Calculated properties

IrSnO4 [Cmmm], +1% isotropic strain within the (100) plane
functional: MACE-MPA-0 (machine-learned potential)
strain energy per atom: 3.027 meV per atom
average of the two in-plane principal stresses (tension taken as positive): 3.944 GPa

PdNi3GeSi3 [Pm]
functional: PBE
ΔEf: -0.44 eV per atom

SnSiO4 [P2_1], under 3 GPa
functional: PBE
longest Si bond length in the first coordination shell: 1.645 Å
volume strain εV: -16.29 %

Na2InCrO4 [C2/m], -1.5% isotropic strain within the (001) plane
functional: MACE-MPA-0 (machine-learned potential)
mean atomic volume: 11.7 Å^3/atom

hP12-WB2 [P6_3/mmc], -2.4% isotropic strain within the (10-10) plane
functional: SCAN
density of states within about 0.4 eV of the Fermi energy: 0.235 states/eV per atom

WMoSe4 [P-3m1], uniaxial strain ε = -0.5% along [11-20]
functional: PBE+D3(BJ)
mean atomic volume: 19.7 Å^3/atom

ScInSi2O7 [C2], under 12 GPa
functional: PBEsol
electron effective mass m*: 0.53 m₀

TiSi2O6 [C222], C222 order with 33% unlike pairs
functional: MACE-MPA-0 (machine-learned potential)
relative energy vs. the C222 ordering with 67% heteroatomic pairs: 13.09 meV per atom